DFT results

We ran PBE on a neutral sodium-site vacancy in NaKCl2 [#166] (28 atoms/cell) and found that its M_tot per cell is 0.999 μB and its maximum spin magnetic moment on a single atom is 0.049 μB.